AlGa3In2Sb6 (P3m1) | PBEsol (remark: doubtful: it includes the strain energy of another functional's geometry) | heat of formation -0.09 eV atom⁻¹
MoNbS4 (P-6m2) | rVV10 | heat of formation -1.05 eV atom⁻¹
Nb2Pb4C3Ge3 (P3m1) | SCAN (remark: doubtful: it includes the strain energy of another functional's geometry) | heat of formation 0.67 eV atom⁻¹
GaYN2 (P3m1) | PBE (remark: doubtful: it includes the strain energy of another functional's geometry) | heat of formation -0.93 eV atom⁻¹